First-principles data

ωB97M-V/SMD//B3LYP-D4 run on 1st intermediate of aq. In-P cleavage by HF (In(OH)2(H2O)-PH2, cluster model for InP), 6 further explicit waters, etchant at 1 mol/L, a path on which the metal first binds the new group; at this point: with the bond whole and no new group other than water on the metal finished: Wiberg bond index of the In–P bond to the leaving group = 0.47, IAO net charge q(In) of the central atom = 1.46 e, IAO partial charge of the leaving phosphorus atom = 0.21 e